Na2O (#224) was studied in r2SCAN meta-GGA (remark: doubtful), where its mh* (harmonic average over directions) equals 1.111 mₑ.
Mg2SnTiO6 (#25) was studied in DFT (PBE) (remark: doubtful), where its mh* (harmonic average over directions) equals 1.744 mₑ.
Within vdW-DF, HfSnO4 (R-3m) is found to have a mh* (harmonic average over directions) of 1.123 mₑ.
Within LAK, Pb5SSe2Te2 (R3m) (+1.2% biaxial strain in the (0001) plane) is found to have a mh* (harmonic average over directions) of 0.141 mₑ.
Within DFT (PBE), GaVC2 (#156) ([0001] axis strained uniaxially by -2.25%) is found to have a mh* (harmonic average over directions) of 0.729 mₑ and a uniaxial stress (tension positive) of -4.824 GPa.
SnO2 (#180) was studied in DFT (PBE) (remark: doubtful), where its mh* (harmonic average over directions) equals 6.423 mₑ.
Within RPBE+D3, ZnSnO2 (#99) (remark: doubtful) is found to have a mh* (harmonic average over directions) of 1.002 mₑ.
Rb2S3 (#36) (under biaxial strain of -1% in the (100) plane) was studied in DFT (PBE), where its mh* (harmonic average over directions) equals 3.362 mₑ, its strain energy equals 0.465 meV atom⁻¹ and its mean in-plane stress σ∥ (positive = tensile) equals -0.228 GPa.